Formula & Space group & Case & Functional & Wavenumber below which modes carry 50% of the heat in a polycrystal with 100 nm grains [cm⁻¹] & Wavenumber below which modes carry 90% of the heat in a polycrystal with 100 nm grains [cm⁻¹] \\
\hline
tetragonal BiInPt₂Hf₂ & I-42d, tetragonal & 600 K & DFT-r2SCAN & 57 & 111 \\